compound, symmetry, system, functional, remark, result
BiSn2Cd2As3, "C2, No. 5", -, SOGGA, -, lowest Γ-point phonon frequency excluding acoustic modes (imaginary reported as negative) 28.27 cm-1
Ga3AsBi2, "P3m1, No. 156", -, r2SCAN, -, mean density of states in a window of roughly ±0.2 eV centred on E_F 0.078 states/eV per atom
YTiCu2, P4/mmm, -, PBEsol, -, incompressibility 103 GPa
KLiPdF6, P312, -, PBEsol, -, C33 41.02 GPa; C44 14.72 GPa; Poisson's ratio from the Hill-averaged bulk and shear moduli 0.298; polycrystalline longitudinal elastic wave velocity v_l 3.753 km s⁻¹; transverse wave speed c_T in a polycrystalline solid 2.011 km s⁻¹; elastic-constant Debye temperature T_D 270.0 K
Ca4Bi2O, I4/mmm, -, r2SCAN, -, ΔE_f -1.7 eV per atom
Ru2Al3, I4/mmm, -, HSE06, without LO-TO splitting, highest Γ-point phonon frequency 421 cm-1
SnLiBr3, "P21/m, No. 11", -, rev-vdW-DF2, -, computed bandgap energy 2.4 eV
Sc3As2Se, "Immm, No. 71", -, PBEsol, -, incompressibility 92 GPa
LaNaTe2, "R-3m, No. 166", -, PBEsol, -, C13 18.94 GPa; C33 35.67 GPa; C44 15.91 GPa; Poisson's ratio from the Hill-averaged bulk and shear moduli 0.265; polycrystalline longitudinal elastic wave velocity v_l 3.116 km s⁻¹; transverse wave speed c_T in a polycrystalline solid 1.761 km s⁻¹
ZnCaSi2, "R-3m, No. 166", -, HSE06, -, volume per atom 20 Å³/atom
Ra2AsI, "R-3m, No. 166", -3% uniaxial strain parallel to [11-20], r²SCAN+D3(BJ), -, volume per atom 45 Å³/atom
In2BaTe4, "P4/nbm, No. 125", -, r2SCAN, -, "lowest Γ-point phonon frequency excluding acoustic modes (imaginary reported as negative) 32.81 cm-1; mean phonon thermal conductivity κ_ph at a temperature of 300 K 1.404 W m⁻¹ K⁻¹; lattice thermal conductivity perpendicular to the c axis at room temperature 1.058 W m⁻¹ K⁻¹; κ_ph ∥ c at room temperature 2.097 W m⁻¹ K⁻¹; isotopically pure lattice thermal conductivity κ_pure at room temperature, averaged over x, y and z 1.414 W m⁻¹ K⁻¹"
Ta4Ni3, P6/mmm, -, SCAN, -, mean density of states in a window of roughly ±0.2 eV centred on E_F 0.863 states/eV per atom
AgZrHf, "P4/nmm, No. 129", -, MACE-MPA-0 (machine-learned potential), -, ΔE_f 0.0 eV per atom
Sb3AlN3P, "P3m1, No. 156", cell parameters taken from In3AlN3P, r2SCAN, -, mean NN distance 2.113 Å; average distance from the Sb site to its first coordination shell 2.293 Å
ordered Mg0.2Zn0.8S0.6Te0.4, "Imm2, No. 44", -1% uniaxial strain parallel to [100], HSE06, -, computed bandgap energy 1.9 eV
AlHfSe, "P4/nmm, No. 129", -, HSEsol+SOC, -, volume per atom 19 Å³/atom
Al4Ga2P3N3, "P3m1, No. 156", -, PBEsol, -, volume per atom 15 Å³/atom
NbScO4, "C2/c, No. 15", -, PBEsol, -, ΔE_f -3.2 eV per atom
AgPd3, "Pm-3m, No. 221", "-2.25% biaxial strain parallel to (001), zero out-of-plane strain", LAK, -, mean density of states in a window of roughly ±0.2 eV centred on E_F 0.916 states/eV per atom
W2PbBaO6, "Fm-3m, No. 225", -, PET-OMAD-S (machine-learned potential), -, volume per atom 13 Å³/atom
ordered Mg0.4Cd0.6S0.8Se0.2, "R3m, No. 160", -, r2SCAN, -, volume per atom 25 Å³/atom
CaF2-type CoSi2, -, -, LDA (VWN), -, mean density of states in a window of roughly ±0.2 eV centred on E_F 0.343 states/eV per atom; ⟨v_F⟩ 7.529 10⁵ m/s
Bi2S2BrI, Pmm2, -, LDA, doubtful: it relaxed to a cell whose proportions differ from the given one's by over 8%, ΔE_f -0.6 eV per atom
V2TiWS8, Pmm2, -, HISS, -, largest local spin magnetic moment μ_spin 1.235 μB
Au2CuTa4, "Cmmm, No. 65", -, PET-OMat-S (machine-learned potential), -, incompressibility 192 GPa
HgSnSe2, "Pmmn, No. 59", -, rVV10, -, mean density of states in a window of roughly ±0.2 eV centred on E_F 0.085 states/eV per atom
Sc3HgGa2, P4/mmm, -, PET-OMAD-S (machine-learned potential), -, incompressibility 81 GPa
Pt2Si, "I4/mmm, No. 139", [110]–[001] shear strain: +1.8%, HSE06, -, lowest Γ-point phonon frequency excluding acoustic modes (imaginary reported as negative) 140.2 cm-1
Sn2GeSi, Pmm2, +0.75% biaxial strain in the (001) plane, r²SCAN+D3(BJ), -, mean density of states in a window of roughly ±0.2 eV centred on E_F 0.034 states/eV per atom; strain energy 0.976 meV atom⁻¹; half-trace of the in-plane stress tensor (compression negative) 0.743 GPa
HfSnO4, C2/c, -, r2SCAN, -, low-frequency dielectric constant 21
ordered K0.5Na1.5PtH2, "P-4m2, No. 115", -, r2SCAN, -, lowest Γ-point phonon frequency excluding acoustic modes (imaginary reported as negative) 56.26 cm-1; average ε_∞ 4.068; static refractive index n(0) averaged over directions 2.017